When an In atom (bonded to 6 O; 2.92 Å from the defect) at interstitial H (charge -1; as H on metal; nearest metals In at 1.8 Å, Ga at 2.7 Å, In at 2.9 Å, Ga at 3.3 Å and Ga at 3.7 Å) in amorphous In-Ga-Zn oxide (In:Ga:Zn = 2:2:1) is calculated with DFT (r2SCAN) (remark: not checked against measurements; a learned potential made the glass; usually not the lowest form at this charge; includes a lasting rearrangement of the glass; without the cell's charged background, about 0.2 eV higher per unit of positive charge; with the core hole its sign may differ), the initial-state In 1s binding-energy shift (relative to its element's mean in the defect-free film) is 0.17 eV and the initial-state In 1s binding-energy shift (relative to the same atom without the defect) is 0.06 eV.
We ran r2SCAN+rVV10 on hydroxylated monoclinic ZrO2(-111) (4.5 bridging OH per nm²) with adsorbed H2O2 (coverage 0.75 per nm², reacted: split into O2H (on Zr) and H (on O), 1 O-H bond opened) (remark: not checked against measurements; other products may be lower) and found that its reactive adsorption energy from the gas (negative if exothermic) is -1.63 eV.
We ran DFT-PBEsol on the type-B close-packed step edge with a triangular microfacet on the N-terminated (111) face of N1 Ti1 (No. 225) (unreconstructed single-layer step, vicinal (221) surface, terrace width 8.6 Å, most stable edge termination in PBEsol at mid-range chemical potentials, lowest-coordinated atom 3-fold N, deficit of 0.67 N atoms per period relative to bulk plus terraces) (remark: such dipoles came out smaller than the few measured ones) and found that its step dipole moment per period (positive if it lowers the work function) is 1.524 D.
We ran ωB97X-D3(BJ) on gaseous TeH(CF3)⁻ (doublet, anion of: hydrido(trifluoromethyl)tellurium) and found that its Te-H distance is 1.654 Å, its Te-C distance is 2.692 Å and its C-Te-H angle is 78 degrees.
When Ir (No. 225) (under uniaxial compression along [100], all other stress components relaxed) is calculated with DFT (r2SCAN) (remark: past the first instability in r2SCAN), the transverse strain (along [010], at 10% compressive strain) is 3.8 %, the transverse strain (along [010], at 12% compressive strain) is 5.0 %, the transverse strain (along [010], at 14% compressive strain) is 6.4 %, the transverse strain (along [010], at 15% compressive strain) is 7.1 % and the transverse strain (along [010], at 16% compressive strain) is 8.1 %.
When CHCHCC(ads) on Mo(321) is calculated with RPBE//rev-vdW-DF2 (remark: the same calculation in rev-vdW-DF2 missed its lab check), the formation energy (against CH4(g) and H2(g)) is 4.32 eV.
We ran r2SCAN+rVV10 on HfCl4 adsorbed on a full inhibitor layer of butyl(dimethylamino)dimethylsilane (bound by SiMe2(nBu)(NMe2) + H* → SiC6H15* + C2H7N; 2.1 per nm²), less one molecule per cell, on amorphous SiO2 with 4.1 OH per nm² (1.45 nm² cell) (remark: one patch of a glass that a learned potential made; the slab has a lower form) and found that its shortest distance from the molecule's Cl to the surface's H is 2.50 Å, its shortest distance from the molecule's Hf to the surface's O is 2.36 Å, its height of the precursor's Hf above the undisturbed layer's top heavy atom is -2.7 Å and its net Bader charge of the adsorbed molecule is -0.02 e.
When substitutional P on the C site next to substitutional P on the Si site (P_C–P_Si) in 4H-SiC (No. 186) (polytype 4H, defect charge 0, positions: C (4-fold Si coordination, 1.88-1.90 Å) and Si (4-fold C coordination, 1.88-1.89 Å)) is calculated with DFT (r2SCAN), the Bader charge of C (mean over 3 atoms 4.1 Å from the defect's centre) is -2.75 e and the Bader charge of C (mean over 3 atoms 5.1 Å from the defect's centre) is -2.73 e.